DFT results

rev-vdW-DF2 predicts that Al(CH3)BrCl* on Al-terminated D0₂₃ (tI16) ZrAl3(110) (remark: this method missed its lab check) has an adsorption energy, with more negative values meaning stronger binding of -1.99 eV and an E_form (ref. Al(s), HBr(g), CH4(g), HCl(g), H2(g)) of -3.51 eV.
rev-vdW-DF2 gives adsorbed SiH3CH3 on the Ni/Si-terminated (111) surface of NiSi at a cyclopentadienyl precoverage of 1.9 nm⁻² (1.54 nm² cell) (remark: this method missed its lab check on clean surfaces; an adsorbed state may be short-lived) an adsorption energy, with more negative values meaning stronger binding of -0.37 eV.
ωB97M-V//r²SCAN+rVV10 predicts that H2 adsorbed on GaN(0001) with OH on 3/4 of the top Ga atoms and H2O on the remaining 1/4 (coverage 0.95 per nm², intact) (remark: not checked against measurements; the slab has an unscreened polarization field; the surface is metastable, as it has a lower form) has an E_ad (negative values indicate attraction to the surface) of -0.07 eV.
optB88-vdW//rev-vdW-DF2 predicts that CH3 adsorbed on Mo(110) precovered with 2.3 (EtCp) per nm² (1.75 nm² cell) (remark: the same calculation in rev-vdW-DF2 missed its lab check on clean surfaces) has an adsorption energy, with more negative values meaning stronger binding of -2.40 eV.
r²SCAN+rVV10//rev-vdW-DF2 predicts that AlI3 adsorbed on Al-terminated Al3Ta(110) precovered with 8.6 CH3O per nm² (1.4 nm² cell) (remark: the same calculation in rev-vdW-DF2 missed its lab check on clean surfaces; an adsorbed state may be short-lived; the layer has a lower arrangement that the search missed) has an adsorption energy, with more negative values meaning stronger binding of -0.61 eV.
optB88-vdW//rev-vdW-DF2 predicts that adsorbed SiCl4 on a CoSi(100) surface terminated by cobalt and silicon and already carrying 2.6 acetylacetonate ligands per square nanometer (1.56 nm² cell, acac: acetylacetonate) (remark: the same calculation in rev-vdW-DF2 missed its lab check on clean surfaces) has an adsorption energy, with more negative values meaning stronger binding of -0.61 eV.
optB88-vdW//rev-vdW-DF2 predicts that SiCl4* on N(CH3)2-precovered Si-terminated t-MoSi2(112) (4.0 N(CH3)2 per nm²) (1.24 nm² cell) (remark: the same calculation in rev-vdW-DF2 missed its lab check on clean surfaces) has an adsorption energy, with more negative values meaning stronger binding of -0.53 eV and an adsorption energy penalty vs. the clean surface (positive = weaker binding) of -0.01 eV.
rev-vdW-DF2//r²SCAN+rVV10 gives ZrCl4(ads) on bare β-phase Si3N4(10-10) (coverage 0.76 per nm², intact) (remark: not checked against measurements; the gap nearly closes, so it's sensitive to the cell and method; at best metastable, as a reacted form is lower in r2SCAN+rVV10) an E_ad (negative values indicate attraction to the surface) of -0.71 eV.
rev-vdW-DF2 predicts that HCl adsorbed on Si-terminated Mo3Si(110) precovered with 11.8 N per nm² (1.35 nm² cell) (remark: this method missed its lab check on clean surfaces; the surface itself rearranges; the layer rearranges into a lower form than its reference; an adsorbed state may be short-lived; may include a further rebuilding of the surface) has an adsorption energy, with more negative values meaning stronger binding of -0.23 eV and an adsorption energy penalty vs. the clean surface (positive = weaker binding) of 0.06 eV.
rev-vdW-DF2 gives dicobalt hexacarbonyl tert-butylacetylene adsorbed on Ir(111), with a quarter layer of O in fcc hollows (2×2) (coverage 0.98 per nm², intact) (remark: not checked against measurements; at best metastable, as a reacted form is lower in r2SCAN+rVV10) an E_ad (negative values indicate attraction to the surface) of -1.34 eV.
r²SCAN+rVV10//rev-vdW-DF2 predicts that SiH2Cl2 adsorbed on Si-terminated TaSi2(10-12) precovered with 11.8 Si per nm² (1.53 nm² cell) (remark: the same calculation in rev-vdW-DF2 missed its lab check on clean surfaces) has an adsorption energy, with more negative values meaning stronger binding of -0.48 eV.
r²SCAN+rVV10//rev-vdW-DF2 predicts that CH3 adsorbed on the Ru(0001) surface with 5.9 preadsorbed CH3 per nm² (1.02 nm² cell) (remark: the same calculation in rev-vdW-DF2 missed its lab check on clean surfaces) has an adsorption energy, with more negative values meaning stronger binding of -1.97 eV and an adsorption energy penalty vs. the clean surface (positive = weaker binding) of 0.50 eV.
r²SCAN+rVV10 predicts that Pt(MeCp)Me3 adsorbed on bare θ-TaN(0001), ending in Ta (coverage 1.12 per nm², intact) (remark: this method missed its lab check; partly dissociated, with a bond stretched by over 18%; the surface is metastable, as it has a lower form; at best metastable, as a reacted form is lower in r2SCAN+rVV10) has an E_ad (negative values indicate attraction to the surface) of -6.46 eV.
HSE06-D3//r²SCAN+rVV10 predicts that C2H4 adsorbed on an amorphous HfO2 surface carrying 6.7 F per nm² (coverage 0.84 per nm², intact) (remark: not checked against measurements; one small patch, and a learned potential made the glass; the surface is metastable, as it has a lower form) has an E_ad (negative values indicate attraction to the surface) of -0.65 eV.
r²SCAN+rVV10//rev-vdW-DF2 gives Si2H6(ad) on a Rh(211) slab preloaded with 1.7 acac ligands per nm² (1.78 nm² cell, acac: acetylacetonate) (remark: the same calculation in rev-vdW-DF2 missed its lab check on clean surfaces; it may split as it lands; the slab's lower magnetic state isn't used) an adsorption energy, with more negative values meaning stronger binding of -0.37 eV.
rev-vdW-DF2 gives AsH3 on clean Al(111) (coverage 0.91 per nm², intact) (remark: the same calculation in r2SCAN+rVV10 missed its lab check) an E_ad (negative values indicate attraction to the surface) of -0.28 eV.
r²SCAN+rVV10 predicts that O2 adsorbed on the hydroxylated (1-102) surface of α-Al2O3 carrying 4.1 terminal and 4.1 bridging OH per nm² (coverage 0.82 per nm², intact) (remark: not checked against measurements) has an E_ad (negative values indicate attraction to the surface) of -0.25 eV.
RPBE-D3//r²SCAN+rVV10 predicts that GaMe3 adsorbed on Si(111), with one F on each top Si atom (coverage 0.87 per nm², intact) (remark: not checked against measurements; an idealized termination) has an E_ad (negative values indicate attraction to the surface) of -0.28 eV.
RPBE//rev-vdW-DF2 gives cyclo[C(CHCH3)CHCHCHCH] adsorbed on Al-terminated Ni2Al3(10-11) (remark: the same calculation in rev-vdW-DF2 missed its lab check) an adsorption energy, with more negative values meaning stronger binding of -1.55 eV and a formation energy referenced to gas-phase CH4 and H2 of 7.48 eV.
r²SCAN+rVV10//rev-vdW-DF2 gives CH3 on dmap-covered Al-terminated θ-CuAl2(001) (3.3 dmap per nm²) (1.83 nm² cell, dmap: 1-dimethylamino-2-propoxide) (remark: the same calculation in rev-vdW-DF2 missed its lab check on clean surfaces) an adsorption energy, with more negative values meaning stronger binding of -2.28 eV.
optB88-vdW//rev-vdW-DF2 predicts that adsorbed CH3 on an Al3Sc(111) surface terminated by aluminum and scandium and already carrying 2.5 acetylacetonate ligands per square nanometer (2.03 nm² cell, acac: acetylacetonate) (remark: the same calculation in rev-vdW-DF2 missed its lab check on clean surfaces) has an adsorption energy, with more negative values meaning stronger binding of -1.98 eV.
rev-vdW-DF2 gives Pt(CH3)2(CO)2 on PtSi(011) (axes b < a < c), Si termination, precovered with 2.5 H per nm² (1.58 nm² cell) (remark: this method missed its lab check on clean surfaces; it may split as it lands) an adsorption energy, with more negative values meaning stronger binding of -1.32 eV and an adsorption energy penalty vs. the clean surface (positive = weaker binding) of 0.02 eV.
HSE06-D3//r²SCAN+rVV10 gives NH2 on (2×2)-reconstructed GaAs(100) with one H per surface As dimer (coverage 0.78 per nm², intact) (remark: not checked against measurements; the program warned about an electronic state; a self-trapped state could be lower; the gap nearly closes, so it's sensitive to the cell and method; at best metastable, as a reacted form is lower in r2SCAN+rVV10) an E_ad (negative values indicate attraction to the surface) of -0.83 eV.
RPBE//rev-vdW-DF2 gives AlH2(Me-amd) adsorbed on Al/Cu-terminated η2-CuAl(001) (axes b < c < a) (Me-amd: N,N'-dimethylacetamidinate) (remark: the same calculation in rev-vdW-DF2 missed its lab check) an adsorption energy, with more negative values meaning stronger binding of -0.77 eV and an E_f (vs. Al(s), CH4(g), NH3(g), H2(g)) of 4.22 eV.